Calculated properties

Crystal; Space group; System; Method; Remark; Result
O vacancy in Ru(0001)/a-SiO2/Ru(0001) with Δn_O = +1.1 nm⁻²; -; 2.0 Å from the outermost atomic plane of the electrode at interface 1, coordinated by 1 Ru and 1 Si, 10.5×10¹³ cm⁻²; DFT (PBEsol); "one site in one model; not checked against measurements"; "formation energy with the electron reservoir at the electrode Fermi level and O2 molecules as the atomic reservoir 3.42 eV; O scavenging energy, site to electrode interstitial (negative if favorable) 4.35 eV; segregation energy of this site's O to the nearer interface (negative = segregation favored) 0.15 eV"
corundum (Al2O3); -; In_{Al}, charge -1, spin 1/2, about C3 symmetry, nucleus: O with 3 Al at 1.82 to 1.93 Å and 1 In at 2.34 Å, 2.34 Å from the atom with the most spin, mean of 3 alike; DD-PBE0 on HSE06 geometries; this charge is never the stable one; "¹⁷O Fermi contact term -30.9 MHz; A_dip(¹⁷O) (A∥ = A_iso + 2A_dip) -3.18 MHz; ¹⁷O quadrupole coupling constant 2.48 MHz; net spin within the atom's Voronoi cell 0.023 electrons"
H2O + Si(OH)3(OB(OH)2) → B(OH)3 + Si(OH)4 (in water); -; undissociated species, c = 1 mol/L, pure H2O as implicit solvent only; ωB97M-V/SMD//B3LYP-D4; checked against only a few measurements; "Gibbs free energy of reaction at 25 °C -10.5 kJ mol⁻¹; electronic energy difference ΔE_el (products minus reactants) 4.2 kJ mol⁻¹"
single Mo adatom on Ru(0001) covered by one pseudomorphic Pd layer; -; -; RPBE; "not checked against measurements; functionals disagree on its spin; the added element's arrangement is assumed"; E_a for hopping along the fast-diffusion direction 0.073 eV
Langmuir–Hinshelwood step IrF6* + AlH3* → IrF5* + AlH3F* on Ir(111); -; -; harmonic transition-state theory on optB88-vdW//rev-vdW-DF2; "the same calculation in rev-vdW-DF2 missed its lab check on barriers; a bond is so stretched that an adsorbate may be little more than its pieces; the barrier may be far too high, as the path may not begin at the reactant's lowest pose"; "log10 of the site-normalized forward rate constant in s⁻¹ at unit coverages, 200 °C 7.6; log10 of the site-normalized forward rate constant in s⁻¹ at unit coverages, 300 °C 8.4; log10 of the site-normalized forward rate constant in s⁻¹ at unit coverages, 400 °C 9.0; log10 of the reverse rate constant in s⁻¹ at 300 °C, per site at unit coverages -18.0"
interstitial N in the Mo(111) subsurface; -; N in its lowest-energy position at depths up to 2.15 Å, 1.9 atoms nm⁻²; r2SCAN+rVV10 on rescaled rev-vdW-DF2 geometries; the same calculation in rev-vdW-DF2 missed its lab check on pure metals; "N absorption energy E_abs referenced to gas-phase NH3 − 3/2 H2 (negative values are exothermic) 1.13 eV; energy difference ΔE with respect to N at the surface adsorption site 1.76 eV"
gaseous NMe2Pr; -; name: N,N-dimethylpropylamine; ωB97M-V//ωB97X-D3(BJ); -; "N 2p contribution to the hole orbital after ionisation without geometry relaxation 67 %; H 1s contribution to the hole orbital after ionisation without geometry relaxation 22 %; C 2p contribution to the hole orbital after ionisation without geometry relaxation 6 %; N 2s contribution to the hole orbital after ionisation without geometry relaxation 4 %; RMS radius of the orbital vacated by vertical ionization 1.5 Å"
2H-MoS2; P63/mmc; Sb on S's site; r2SCAN+rVV10 with HSE06 band edges; this method missed its lab check; "highest stable charge q 0.00 e; lowest thermodynamically stable charge state -1 e"